DFT-r2SCAN predicts that rhombohedral ordered Cd<sub>0.5</sub>Zn<sub>0.5</sub>O in No. 160 has a G<sub>VRH</sub> of 23.69 GPa, a VRH Young's modulus of 66.70 GPa, a second-order elastic constant C<sub>11</sub> of 155.3 GPa, a second-order elastic constant C<sub>12</sub> of 92.58 GPa and a second-order elastic constant C<sub>13</sub> of 96.31 GPa.
DFT-PBEsol gives a freestanding sheet of TiS<sub>2</sub> (titanium sulfide) an average in-plane Young's modulus Y<sub>2D</sub> of 80.72 N/m.